First-principles data

Within r2SCAN+rVV10, a (011)-oriented surface of anorpiment (As2S3) (S termination above S, As, As and S) is found to have a Δz of surface S (positive away from the slab center) of -0.92 Å. A (001)-oriented surface of CuSeTe2Y4 (P2/m) (a half-occupied layer of Te termination above 2 Y) was studied in r2SCAN+rVV10, where its Δz of surface Te (positive away from the slab center) equals -0.03 Å. Within r2SCAN+U, a (001)-oriented surface of strontium vanadium oxide SrV2O5 (Pmmn) (2 O termination above Sr) is found to have a Δz of surface O (positive away from the slab center) of 0.03 Å. Within r2SCAN+rVV10, a (01-18)-oriented surface of tin selenide Sn3Se4 (R-3m) (Sn termination above Se) is found to have a Δz of surface Sn (positive away from the slab center) of -0.24 Å. The (110) surface of HfTiN2 (P4/mmm) (ending in HfTiN2 over HfTiN2) was studied in r²SCAN, where its Δz of surface Hf (positive away from the slab center) equals -0.06 Å, its Δz of surface Ti (positive away from the slab center) equals -0.21 Å and its Δz of surface N (positive away from the slab center) equals 0.03 Å. A (110)-oriented surface of wakefieldite (O4VY) (2 O termination above YV) was studied in r²SCAN, where its Δz of surface O (positive away from the slab center) equals 0.04 Å. Within r²SCAN, the (011) surface of YPO4 (P21/c) (ending in O over O and YP) is found to have a Δz of surface O (positive away from the slab center) of 0.01 Å. Within r²SCAN, a (110)-oriented surface of GeLi2S4Sr (I-42m) (a half-occupied layer of Li termination above S) is found to have a Δz of surface Li (positive away from the slab center) of -0.64 Å. A (010)-oriented surface of MnO8S2 (C2/m) (2 O termination above MnS2O4) was studied in r2SCAN+U+rVV10, where its Δz of surface O (positive away from the slab center) equals 0.03 Å. A (0001)-oriented surface of zirconium selenide ZrSe2 (R-3m) (Se termination above Zr) was studied in r2SCAN+rVV10, where its Δz of surface Se (positive away from the slab center) equals 0.00 Å. Within r²SCAN, a (111)-oriented surface of C15 Ir2Sc (Fd-3m) (a half-occupied layer of Ir termination above Sc) is found to have a Δz of surface Ir (positive away from the slab center) of -0.02 Å. Within r²SCAN, a (10-10)-oriented surface of GeNaNd3S7 (P6_3) (S termination above S and Nd) is found to have a Δz of surface S (positive away from the slab center) of 0.00 Å.